DFT results

compound; symmetry; case; method; result; measured
Y₂Sc₂GaN₅; C2/m, monoclinic; -; PBE; computed band gap 0.58 eV; -
InGaP2; P3m1; -4.5% biaxial strain in the (0001) plane; r2SCAN; "elastic strain energy 52.53 meV per atom; average in-plane stress (σ_xx + σ_yy)/2 (tensile > 0) -8.698 GPa"; -
VMoSe2Te2; -; sheet; PBE; "DOS within ~0.2 eV of E_F 0.532 states/eV per atom; DOS spin polarization near E_F -39.31 %; maximum spin magnetic moment on a single atom 0.763 μB"; -
HfTiC2; P4/mmm; -; PBEsol; "elastic modulus C13 108.0 GPa; elastic modulus C33 552.8 GPa; elastic modulus C44 168.4 GPa; ν_VRH 0.207; longitudinal sound speed in the polycrystalline material 7.344 km s⁻¹; polycrystalline shear wave velocity 4.465 km s⁻¹"; -
HfSiO₄ (hafnium silicate); I4₁/amd, tetragonal; -; PBEsol; computed band gap 5.16 eV; HfSiO4 (amorphous): band gap 6.0 eV
ScB₃N₄; Cm, monoclinic; -; PBE; electron effective mass 1.14 m₀; -
wurtzite GaN; P63mc; +3% biaxial strain in the (0001) plane; GW (G₀W₀@PBE); computed lowest direct bandgap 2.306 eV; unstrained GaN (wurtzite, P63mc): band gap 3.4 eV (at Γ)
Pb₂TiSnO₆; Pmm2, orthorhombic; -; PBE; electron effective mass 0.58 m₀; -
NaOsCa2O6; Fm-3m; -; PBE; "DOS within ~0.2 eV of E_F 0.457 states/eV per atom; DOS spin polarization near E_F 28.62 %; maximum spin magnetic moment on a single atom 0.334 μB"; -
MnFePtNi; Pmmm; +2.4% biaxial strain in the (001) plane, other dimensions held; LDA; net magnetization 0.00 μB per atom; -
Cd₂SnGeAs₄; Fmm2, orthorhombic; -; PET-OMat-S (machine-learned potential); energy relative to the I4̄ ordering 27.18 meV per atom; -
ordered CdS₀.₅Se₀.₅; P3m1, trigonal; under biaxial strain of +0.75% in the (0001) plane; r2SCAN; computed band gap 1.25 eV; -